Simulation summary

DFT-r2SCAN gives TlNO2(10-10) surface [P3121] (thickness t = 6.4 Å) an electron affinity (EA) of 3.42 eV.
optPBE-vdW predicts that a sheet of ThOPo [P4/nmm] (1 layer) has an electron affinity (EA) of 4.47 eV.
r2SCAN+rVV10 predicts that Na substituting for Li in a sheet of Li2PdI6 (1 in 8) has an electron affinity (EA) of 5.51 eV.
DFT-HSE06 gives the (11-20) surface of YTlGeBr6 [P312] (10.8 Å film) an electron affinity (EA) of 2.91 eV.
DFT-r2SCAN gives ordered Mg0.5Cd0.5S0.75Te0.25(11-20) surface [P3m1] (thickness t = 6.3 Å) an electron affinity (EA) of 3.34 eV.
DFT-r2SCAN predicts that BaAg2SiSe2Te2(1 1 0) surface [Fmm2] (thickness t = 10.9 Å) has an electron affinity (EA) of 3.71 eV.
HISS predicts that a slab cut parallel to the (010) plane of MgCdHgS3 (~8 Å slab cut parallel to the {100} planes of the tetragonal parent structure) has an electron affinity (EA) of 3.92 eV.
BLYP+D3(BJ) gives the (11-20) surface of B5P2AsSb2 [R3m] (6.9 Å film) an electron affinity (EA) of 4.25 eV.
DFT-PBEsol predicts that RbK2NbO4(1 0 0) surface [I-42m] (thickness t = 11.8 Å) has an electron affinity (EA) of 1.88 eV.
DFT-PBEsol predicts that the point defect Bi_Te in a sheet of Te2SeO7 (on 1 of 8 sublattice sites) (remark: doubtful) has an electron affinity (EA) of 7.34 eV.
DFT-HSE06 predicts that Pb4SnS4Se(0 1 0) surface [Cm] (thickness t = 8.4 Å) has an electron affinity (EA) of 3.07 eV.
DFT-PBEsol gives CaMoO4(1 1 0) surface [I41/amd] (thickness t = 5.2 Å) an electron affinity (EA) of 3.65 eV.
HISS+SOC predicts that the (110) surface of cubic Rb3Bi [Fm-3m] (6.3 Å film) has an electron affinity (EA) of 2.10 eV.
DFT-PBEsol predicts that the (100) surface of Fr4RbBr5 [Immm] (5.1 Å film) has an electron affinity (EA) of 1.58 eV.
r2SCAN+rVV10 predicts that the (100) surface of CsK2OsO4 [I-4m2] (16.0 Å film) has an electron affinity (EA) of 3.14 eV.
DFT-PBEsol predicts that CdInAsS(11-20) surface [R3m] (thickness t = 12.7 Å) has an electron affinity (EA) of 4.34 eV.
DFT-r2SCAN gives Li9BiSb2(0 0 1) surface [Immm] (thickness t = 6.9 Å) an electron affinity (EA) of 3.31 eV.
DFT (LDA) predicts that ordered Cd0.8Zn0.2S0.2Se0.8(11-20) surface [R3m] (thickness t = 4.2 Å) has an electron affinity (EA) of 3.95 eV.
r2SCAN+D3(BJ) predicts that a 2D sheet of In2Sb4Se4Te5 [Cm] (2 ML) has an electron affinity (EA) of 4.82 eV.
HISS predicts that GaAl2As3(1 0 0) surface [Pmn21] (thickness t = 6.0 Å) has an electron affinity (EA) of 4.82 eV.
DFT (LDA) gives Bi2O2S(1 0 0) surface [Pnnm] (thickness t = 3.8 Å) an electron affinity (EA) of 3.82 eV.
HSE12 gives Cl substituting for I in a sheet of ZrS2I2 (1 in 12) an electron affinity (EA) of 4.23 eV.
mBEEF predicts that RbCrSe2(11-20) surface [P-3m1] (thickness t = 7.6 Å) has an electron affinity (EA) of 3.07 eV.
HISS predicts that the (11-20) surface of SrVZnF6 [P312] (10.8 Å film) has an electron affinity (EA) of 2.04 eV.